harmonic transition-state theory on RPBE//rev-vdW-DF2 gives the reaction Si3H8* + Cl* → SiH3SiH2SiH2* + HCl* on Ni/Si-terminated NiSi(111) precovered with 6.9 Cl per nm² (1.16 nm² cell) (remark: the surface itself rearranges) a log10 of the reverse reaction rate per site in s⁻¹ at unit coverages and 300 °C of 0.7.
harmonic transition-state theory on rev-vdW-DF2 predicts that the reaction RuCl2(CO)3* + H* → RuCl(CO)3* + HCl* on the Ru(0001) surface (remark: this method missed its lab check on barriers; a ligand is bound by another atom than usual; the path's real top is probably higher; only an estimate, as no saddle converged) has a log10 of the reverse reaction rate per site in s⁻¹ at unit coverages and 300 °C of 7.2.